Calculated properties

Calculations on Ag₃InAl₂Se₆ (I-4) with DFT (PBEsol) yield a calculated smallest direct gap of 0.631 eV.